Simulation summary

[r²SCAN with HSE06's shift] amorphous Y47Hf27Zr26 oxide (remark: a learned potential made the glass): calculated Tauc gap = 5.374 eV, refractive index at 633 nm = 2.057
[r²SCAN with HSE06's shift] amorphous Sb26Ge5Te69 (remark: a learned potential made the glass; this method failed a lab check: Tauc gap, between like materials): calculated Tauc gap = 0.506 eV